Calculated properties

crystal, space group, functional, heat of formation [eV per atom]
hexagonal Cs₂RbI₃, "P6₃/mcm, no. 193", HSEsol, -1.6
cubic Y₃In, "Pm3̄m, no. 221", r²SCAN, -0.3
tetragonal Cr₂TcO₆, "P4₂/mnm, no. 136", r2SCAN+U, -2.0
monoclinic Li₂AuP, "C2/c, no. 15", HSEsol, -0.6